Computed values

vdW-DF-cx predicts that the (100) surface plane of orthorhombic PdNi (Pmmn) (5.4 Å film) has a workfunction of 4.5 eV.